Simulation summary

single Cu adatom at a close-packed Cu(100) step with W occupying half of the edge sites in alternation by transition-state theory on r²SCAN+rVV10 with PBEsol's prefactor (remark: this method missed its lab check on barriers; the added element's arrangement is assumed) → hop-over (roll-over) step-descent rate per path at 25 °C 34 s⁻¹, hop-over (roll-over) step-descent rate per path at 100 °C 5600 s⁻¹, hop-over (roll-over) step-descent rate per path at 250 °C 1.9e+06 s⁻¹, hop-over (roll-over) step-descent rate per path at 400 °C 4.7e+07 s⁻¹
single Ir adatom at an Cu-substituted A-type step of Ir(111), with every second edge atom replaced by Cu by transition-state theory on r²SCAN+rVV10 (remark: this method missed its lab check on barriers; the added element's arrangement is assumed) → hop-over (roll-over) step-descent rate per path at 25 °C 1.8e-07 s⁻¹, hop-over (roll-over) step-descent rate per path at 100 °C 0.0012 s⁻¹, hop-over (roll-over) step-descent rate per path at 250 °C 30 s⁻¹, hop-over (roll-over) step-descent rate per path at 400 °C 8000 s⁻¹